DFT results

Compound & Space group & Case & Theory & Remark & Result \\
\hline
cubic Cs2NaInH6 & No. 225 & at 4.5 GPa & hybrid DFT (HSE06) & - & calculated VBM–CBM gap 2.47 eV \\
LaLuZrGa2 & I-4m2 & - & DFT (r2SCAN) & without LO-TO splitting & ω_max(Γ) 207 cm^-1 \\
MgZrIrAl & F-43m & - & DFT (LDA) & - & volume per atom 15.9 Å3/atom \\
monoclinic Zr5Te & No. 12 & - & hybrid DFT (HSE06) & doubtful: it relaxed to a cell whose proportions differ from the given one's by over 8% & formation energy from the elements -0.26 eV per atom \\